Simulation summary

Task: estimate the rev-vdW-DF2 result for an adlayer of Al(CH3) on Al/Cu-terminated η2-CuAl(001) (axes b < c < a) (1.23 nm² cell) (remark: not checked against measurements).
Answer: mean formation energy per adsorbate (0.8 per nm², against Al(s), CH4(g) and H2(g)) 0.30 eV, mean formation energy per adsorbate (5.7 per nm², against Al(s), CH4(g) and H2(g)) 0.00 eV, mean formation energy per adsorbate (8.1 per nm², against Al(s), CH4(g) and H2(g)) 0.02 eV, mean formation energy per adsorbate (8.9 per nm², against Al(s), CH4(g) and H2(g)) 0.20 eV, mean formation energy per adsorbate (9.7 per nm², against Al(s), CH4(g) and H2(g)) 0.35 eV and mean formation energy per adsorbate (10.6 per nm², against Al(s), CH4(g) and H2(g)) 0.49 eV